DFT results

| formula | symmetry | system | method | remark | result |
|---|---|---|---|---|---|
| Rh3PtAl4 | Pmmm, orthorhombic | - | DFT (PBEsol) | - | density of states within about 0.2 eV of the Fermi level 0.270 states/eV per atom |
| Mg2ScPt3 | P4/mmm, tetragonal | - | HSE12 | - | lowest optical phonon at the zone centre (negative if imaginary) 84.21 cm⁻¹ |
| Pt4Au | C2/m, monoclinic | - | optB88-vdW | - | formation energy 0.0 eV per atom |
| Ti4Ta3VMn2 | Amm2, orthorhombic | - | hybrid DFT (HSE06) | doubtful: it relaxed to a cell whose proportions differ from the given one's by over 8% | volume 16 Å³ per atom |
| BaSrSb2O4Cl2 | Amm2 | - | DFT (PBEsol) | - | volume 19 Å³ per atom |
| NbPt3 | Pm-3m, cubic | (001) biaxial strain, ε = +1% | CHGNet 0.3.0 (machine-learned potential) | - | energy relative to the unstrained cell 0.930 meV/atom; mean in-plane stress, positive in tension 0.830 GPa |
| Ti3WPd2 | Cmmm, orthorhombic | at 4.5 GPa | hybrid DFT (HSE06) | without LO-TO splitting | highest zone-center phonon 278 cm⁻¹ |
| SiSSe | Cmmm, orthorhombic | at 2 GPa | r2SCAN+D3(BJ) | - | lowest optical phonon at the zone centre (negative if imaginary) 55.04 cm⁻¹ |